Simulation summary

InCuF$_6$ [R$\bar{3}$, rhombohedral] | r2SCAN meta-GGA | interstitial lithium storage capacity 90 mAh/g | average Li intercalation voltage 4.96 V
FeNbO4 [C2/m] | r2SCAN+U | interstitial lithium storage capacity 122 mAh/g | average Li intercalation voltage 2.24 V
FeGa2F9 [P-3m1] | r2SCAN+U | interstitial lithium storage capacity 72 mAh/g | average Li intercalation voltage 3.19 V
CrMn$_3$O$_8$ [C2/m, monoclinic] | r2SCAN+U | interstitial lithium storage capacity 76 mAh/g | average Li intercalation voltage 2.86 V
BePr$_2$Sb$_4$ [P$\bar{4}$m2, tetragonal] | derived from the filling of voids (a learned potential's choice of filling) | interstitial lithium storage capacity 34 mAh/g
BiCrO4 [I41/amd] | r2SCAN meta-GGA | interstitial lithium storage capacity 81 mAh/g | average Li intercalation voltage 2.52 V
Y2CrVO8 [F222] | derived from the filling of voids (a learned potential's choice of filling) | interstitial lithium storage capacity 64 mAh/g
FeMgF$_6$ [P2$_1$/c, monoclinic] | r2SCAN+U | interstitial lithium storage capacity 133 mAh/g | average Li intercalation voltage 6.32 V
MoGd$_2$LiO$_6$ [P$\bar{1}$, triclinic], element: Li | derived from the filling of voids (a learned potential's choice of filling) | interstitial lithium storage capacity 52 mAh/g
CuFeO3 [R-3] | r2SCAN+U | interstitial lithium storage capacity 78 mAh/g | average Li intercalation voltage 2.51 V
VCrO$_4$-III | r2SCAN+U | interstitial lithium storage capacity 154 mAh/g | average Li intercalation voltage 2.26 V | largest strain induced by full lithium uptake 3.2 %
MgV2O4 [I41/a], element: Li | derived from the filling of voids (a learned potential's choice of filling) | interstitial lithium storage capacity 136 mAh/g